Simulation summary

Within GGA-PBEsol, Bi5Sb7 (space group #8) is found to have a lattice constant a of 7.617 Å, a lattice constant b of 13.24 Å and a lattice constant c of 8.019 Å.
Within r2SCAN+rVV10, the (10-11) surface plane of CoAs2O6 (space group #162) (12.1 Å thick film) (remark: not the ground state) is found to have a net magnetic moment of 0.33 μB per atom.
Within PET-OMat-S+D3(BJ) (machine-learned potential), the neutral aluminum vacancy (site 3 of 3) in ScGa3Al3N7 (space group #8) (42-atom simulation cell, with respect to the elemental phases) is found to have a formation energy of 9.49 eV.
An aluminum-for-platinum substitution (site 3 of 4) in Fe2Pt9Au (space group #123) (substitution level 1/36) was studied in r2SCAN meta-GGA, where its substitution energy equals -1.93 eV.
Within GGA-PBEsol, Cs2AcBiTe4 (space group #10) is found to have a formation energy of -1.02 eV per atom.
Within r2SCAN meta-GGA, the (0001) surface of D019 Ti3Sn (space group P63/mmc) (4.7 Å film) is found to have a work function of 4.28 eV.
LiCu2TaSe3S (space group Cm) was studied in GGA-PBEsol, where its mean electronic relative permittivity equals 5.560 and its long-wavelength refractive index (mean over directions) equals 2.358.
Within PBE0, a neutral Ga vacancy (site 1 of 8) in Ga8Se3S5 (space group P1) (32-atom cell) (remark: doubtful) is found to have a net spin moment of the cell of 1 μB.